First-principles data

crystal; symmetry; system; functional; remark; result
trigonal intermetallic CoNiCu; #156; neutral Co vacancy defect (VCo), 27-atom cell; PBEsol; -; "N(E) within ~0.4 eV of E_F 1.048 states/eV per atom; spin polarization P close to the Fermi level -61.67 %; net spin magnetization integrated over the cell 17.96 μB; maximum local spin moment 1.681 μB"
tetragonal barium strontium niobium oxide BaSrNb₂O₆; #123; neutral H interstitial (Hᵢ), 30-atom cell; PBE; -; N(E) within ~0.4 eV of E_F 0.246 states/eV per atom
rhombohedral bismuth ruthenium iron oxide Bi₂RuFeO₆; #146; neutral Li interstitial (Liᵢ), 30-atom cell; r2SCAN; not the ground state; "N(E) within ~0.4 eV of E_F 0.308 states/eV per atom; spin polarization P close to the Fermi level -44.10 %; net spin magnetization integrated over the cell 14.78 μB; maximum local spin moment 3.654 μB"
triclinic Ti₆CN₅; #2; B-for-N substitution (BN) (site 1 of 3), 1 in 10; PBEsol; -; N(E) within ~0.4 eV of E_F 0.351 states/eV per atom
CoNi3Ge2Si2; Pm; -; PBE; -; N(E) within ~0.4 eV of E_F 0.314 states/eV per atom
monoclinic WGeSi; #12; Sb-for-Ge substitution (SbGe), 1 in 12; r2SCAN; -; N(E) within ~0.4 eV of E_F 0.169 states/eV per atom
α-Ta2C; P-3m1; neutral Ta interstitial, 27-atom cell; SCAN; -; N(E) within ~0.4 eV of E_F 0.301 states/eV per atom
rhombohedral aluminum zirconium carbide Al₄Zr₃C₆; #166; -; PBEsol; -; N(E) within ~0.4 eV of E_F 0.156 states/eV per atom